Calculated properties

We ran DFT-r2SCAN on a (310)-oriented surface of Zn3Sb4O6F6 in I-43m (F (out of O2F2) termination above O (out of O2F2), Sb, Zn2F2, Sb, OF2 (out of O2F2) and ZnO2 and, on the other side, O (out of O2F2) termination above Sb, Sb, OF2 (out of O2F2), ZnO2, O2F (out of O2F2) and Sb) and found that its γ_avg is 0.51 J/m2, its offset of occupied surface levels above the VB edge is 0.45 eV and its isotropic part of the mean tensile surface stress is 0.7 N/m.

When the (0001) surface of Ba2ZnTeO6 in R-3m (ending in half a plane of Zn over Ba and, on the other side, ending in half a plane of Zn over BaO3) is calculated with DFT-r2SCAN, the γ_avg is 1.16 J/m2, the offset of occupied surface levels above the VB edge is 0.29 eV, the lowest empty surface level below the bottom of the conduction band is 1.86 eV and the isotropic part of the mean tensile surface stress is 0.0 N/m.